DFT results

formula & symmetry & case & functional & result & expt. \\
\hline
Ca2Nb2O7 & Fd-3m & - & HSE06 & calculated maximum gap around the Fermi energy 2.910 eV; calculated occupied-unoccupied gap 2.910 eV & Ca2Nb2O7 (phase not stated): band gap = 4.3 eV (powder) \\
Li$_3$ClI$_2$ & Imm2 & - & r2SCAN+rVV10 & calculated maximum gap around the Fermi energy 4.665 eV; calculated occupied-unoccupied gap 4.665 eV & - \\
Sn$_3$CdPb$_3$Te$_7$ & P1 & neutral Te antisite on the Pb site (site 2 of 3), 28 atoms per supercell & HSE06 & calculated maximum gap around the Fermi energy 0.510 eV; calculated occupied-unoccupied gap 0.510 eV & - \\
Ga$_2$SeS & - & substitutional Sb on the Se site in a sheet, 1/8 substitution & r2SCAN+D4 & calculated maximum gap around the Fermi energy 1.617 eV; calculated occupied-unoccupied gap 0.517 eV & - \\
BiSrBaAt & R3m & neutral Sr vacancy, 28 atoms per supercell & r2SCAN+D3(BJ) & calculated maximum gap around the Fermi energy 0.881 eV; calculated occupied-unoccupied gap 0.486 eV & - \\
GdSI & - & two-dimensional crystal & HISS & calculated maximum gap around the Fermi energy 3.885 eV; calculated occupied-unoccupied gap 3.885 eV; largest atomic spin magnetic moment 7.010 μB & - \\
HgCd$_4$MgTe$_6$ & Cm & neutral Mg self-interstitial, 36 atoms per supercell & r²SCAN & calculated maximum gap around the Fermi energy 0.733 eV; calculated occupied-unoccupied gap 0.733 eV & - \\
Pb3Zr2TiO9 & P3m1 & - & HSE06 & calculated maximum gap around the Fermi energy 4.018 eV; calculated occupied-unoccupied gap 4.018 eV & - \\